Si8C3Ge5 in Pm, at 8 GPa
functional: PET-OMat-S (machine-learned potential)
volume: 16.2 Å³/atom